DFT results

Crystal, Space group, Functional, Volume per atom [Å3/atom]
MoCo3Ni3, P4mm, DFT-r2SCAN, 11.2
Th2Tc3Co, C2/m, DFT-r2SCAN, 18.8
La₂PdSiO₆, "Pnma, No. 62", DFT-r2SCAN, 14.3
YSnVS₅, "Pm, No. 6", r2SCAN+rVV10, 20.8